Simulation summary

According to HSE06 hybrid DFT, the (110) surface of TaN (space group I41md) (17.4 Å film) has a mean NN distance of 2.168 Å, a slab thickness between the outermost nuclei of 16.29 Å and a smallest interatomic separation of 2.084 Å.

At the r2SCAN meta-GGA level, the (110) surface of NiSn6Bi (space group C2/m) (3.4 Å film) shows a mean NN distance of 2.706 Å, a slab thickness between the outermost nuclei of 1.082 Å and a smallest interatomic separation of 2.497 Å.

At the r2SCAN meta-GGA level, the (100) surface of Mo2Rh2Pt5 (space group C2/m) (16.5 Å film) shows a mean NN distance of 2.677 Å, a slab thickness between the outermost nuclei of 15.02 Å and a smallest interatomic separation of 2.589 Å.

According to r2SCAN meta-GGA, Au₂SnSb(112̄0) surface (space group R3̄m, rhombohedral) (4.1 Å slab) has a mean NN distance of 2.708 Å, a slab thickness between the outermost nuclei of 2.560 Å and a smallest interatomic separation of 2.701 Å.

According to r2SCAN+D3(BJ), an ultrathin sheet of Ti₂PSe₂ (space group R3̄m, rhombohedral) (1 monolayer) has a mean NN distance of 2.503 Å, a thickness d from the bottommost to the topmost atom of 5.946 Å and a lattice parameter along the a axis of 3.504 Å.

At the DFT (PBEsol) level, the (111) surface of NpO2 (space group Fm-3m) (12.3 Å film) shows a mean NN distance of 2.288 Å, a slab thickness between the outermost nuclei of 10.70 Å and a smallest interatomic separation of 2.276 Å.

At the DFT (PBEsol) level, a (101) film of Ti4PtZn (about 9 Å thick, with Mn for the outermost Ti) shows a mean NN distance of 2.592 Å, a thickness d from the bottommost to the topmost atom of 7.405 Å and a nearest-neighbour distance from a substitution site to the rest of the slab of 2.524 Å.

At the r2SCAN meta-GGA level, the (11-20) surface of Y2SiSe (space group R-3m) (12.1 Å film) shows a mean NN distance of 2.823 Å, a slab thickness between the outermost nuclei of 10.50 Å and a smallest interatomic separation of 2.727 Å.

According to r2SCAN meta-GGA, CrTiZrN₃(110) surface (space group I4mm, tetragonal) (8.7 Å slab) has a mean NN distance of 2.041 Å, a slab thickness between the outermost nuclei of 6.738 Å and a smallest interatomic separation of 1.941 Å.

According to DFT (PBEsol), a (110) film of In2PSb (about 9 Å thick, with N for the outermost P) has a mean NN distance of 2.404 Å, a thickness d from the bottommost to the topmost atom of 7.046 Å and a nearest-neighbour distance from a substitution site to the rest of the slab of 2.103 Å.

At the HSE06 hybrid DFT level, MgLa₂SiO₆(100) surface (space group I4/m, tetragonal) (8.0 Å slab) shows a mean NN distance of 1.909 Å, a slab thickness between the outermost nuclei of 7.503 Å and a smallest interatomic separation of 1.687 Å.

According to DFT (PBEsol), NbRu₂Fe(110) surface (space group P4/mmm, tetragonal) (4.4 Å slab) has a mean NN distance of 2.484 Å, a slab thickness between the outermost nuclei of 2.343 Å and a smallest interatomic separation of 2.467 Å.

According to DFT (PBEsol), a thin film exposing the (110) face of PdCuZnAl (thickness of about 11 Å, with substitution of the outermost Al by Sn) has a mean NN distance of 2.537 Å, a thickness d from the bottommost to the topmost atom of 9.283 Å and a nearest-neighbour distance from a substitution site to the rest of the slab of 2.662 Å.

At the r2SCAN meta-GGA level, La₂Rh₂Pd(101) surface (space group P4/mbm, tetragonal) (5.1 Å slab) shows a mean NN distance of 2.599 Å, a slab thickness between the outermost nuclei of 4.339 Å and a smallest interatomic separation of 2.483 Å.

At the r2SCAN meta-GGA level, RuNi₅Al₆(010) surface (space group Cmmm, orthorhombic) (6.1 Å slab) shows a mean NN distance of 2.455 Å, a slab thickness between the outermost nuclei of 4.256 Å and a smallest interatomic separation of 2.403 Å.

At the r2SCAN meta-GGA level, Ti₃Cu₂(110) surface (space group I4/mmm, tetragonal) (4.3 Å slab) shows a mean NN distance of 2.510 Å, a slab thickness between the outermost nuclei of 2.074 Å and a smallest interatomic separation of 2.477 Å.